compound, symmetry, system, theory, average bond length at the dopant site (4 nearest neighbors) [Å], volumetric strain based on volume per atom [%]
SiGe, Imm2, "N substituting for Ge, under -1% of biaxial strain in the (001) plane ({100} on the underlying tetragonal axes), 1 in 16", PBEsol, 2.211, -5.295
cristobalite-type BPO4, I-4, "Cd substituting for B, 1 in 5", r²SCAN, 2.111, 15.90